DFT results

* Hf4 Mo1 Nb4 (I4/mmm, No. 139): DFT-PBEsol DOS near EF (about ±0.2 eV) 1.460 states/eV per atom
* Bi2 Ca1 O6 Zr1 (R3, No. 146): MS2 onset of the high-absorption region (α ≥ 10/μm) 3.430 eV, reflectivity at 589 nm 18.78 %, optical constant n at 589 nm 2.529, imaginary refractive index (589 nm) 0.000, optical constant n at 193 nm 1.853, imaginary refractive index (193 nm) 1.859
* Mn1 Rh2 Ti1 (P4/mmm, No. 123): MACE-MPA-0 (machine-learned potential) (remark: not the ground state) lowest zone-center optical phonon frequency (negative if imaginary) 130.3 1/cm
* BaSeBr (Immm): rev-vdW-DF2 calculated lowest direct bandgap 1.815 eV
* Al4 Cu1 Mo10 Ni1 (I-42m, No. 121): DFT-r2SCAN volume 14.8 Å3/atom
* Fe3 Pd4 Ru1 Sc8 (I4/mmm, No. 139), at 12 GPa: TM DOS near EF (about ±0.4 eV) 0.337 states/eV per atom
* Ga1 Pu1 (I4/mmm, No. 139), under uniaxial strain of +2.25% in the [110] direction: DFT-PBEsol average Poisson strain -0.584 %
* CaAu4In2Sn (R-3m): DFT-PBEsol volume 20.8 Å3/atom
* Au2 Bi2 In1 (P6_3/mmc, No. 194), at 4 GPa: DFT-r2SCAN lattice parameter along the a axis 4.663 Å, c 13.32 Å, density ρ 12.27 g/cc, mean nearest-neighbour distance 2.826 Å, minimum distance from In to its nearest neighbors 3.013 Å, distance from In to its farthest first-shell neighbor 3.013 Å
* Rb1 Rh1 Se2 (R-3m, No. 166): PBE0 volume 23.8 Å3/atom
* Nb2 Se6 Sn1 (C2/m, No. 12): r2SCAN+rVV10 avg. NN distance at the Se site (3 neighbors) 2.644 Å
* F3 Ga2 (C2/m, No. 12): GLLB-SC (remark: doubtful) hole effective mass (harmonic mean over directions) 1.531 m_0